Simulation summary

clean TiN(100), reaction MoO2(acac)2 → C10H13MoO6* + H* (by C-H scission, on the surface's metal atoms; MoO2(acac)2 = bis(acetylacetonato)dioxomolybdenum), slab cell with a surface area of 1.78 nm² / RPBE//r2SCAN+rVV10 (remark: r2SCAN+rVV10 missed its lab check on barriers; crowded by its periodic images; the adsorbed molecule has a nearly broken bond) / E_a from the adsorbed state 1.56 eV